Computed values

Li5Cr2V3O10 [P-1] by r2SCAN+U shifted to the HSE06 gap → direct-transition absorption onset at α = 1 × 10⁴ cm⁻¹ 2.80 eV, calculated absorption edge offset above Eg 0.02 eV, direct-transition absorption onset at α = 10 × 10⁴ cm⁻¹ 2.86 eV, direct-transition absorption coefficient α(589 nm) 0.00 per μm, limiting efficiency of a 0.5-micrometre-thick solar cell based on the direct absorption spectrum 6.7 %
BaSr2GaO4F [I4/mcm, #140] by r2SCAN shifted to the HSE06 gap → n∞ 1.82, electronic part of the relative permittivity (εel) 3.30, n(589 nm) 1.84, zero-frequency electronic birefringence Δn(0) 0.005, optical birefringence at 589 nm 0.005, Abbe's number 48
Ag4GaSn [Imma, #74] by DFT (r2SCAN) → silver 4d density of states at the Fermi energy per eV per silver atom 0.053, gallium 4s density of states at the Fermi energy per eV per gallium atom 0.084, gallium 4p density of states at the Fermi energy per eV per gallium atom 0.50, tin 5s density of states at the Fermi energy per eV per tin atom 0.080, tin 5p density of states at the Fermi energy per eV per tin atom 0.49
Ni3IrB2 [C2/m, #12] by DFT (r2SCAN) → elastic tensor component C44 82.9 GPa, elastic tensor component C55 70.7 GPa, elastic tensor component C66 142 GPa, elastic tensor component C15 -36.5 GPa, elastic tensor component C25 -27.8 GPa, elastic tensor component C35 46.1 GPa